First-principles data

Calculations on tetragonal Bi₂OS₂ (001) grown on cubic Mg₃P₂ (100) with r²SCAN+rVV10 yield a work of separation W_sep of 0.421 J m-2, a shortest interfacial contact distance of 2.40 Å and an interface dipole barrier of 0.355 eV.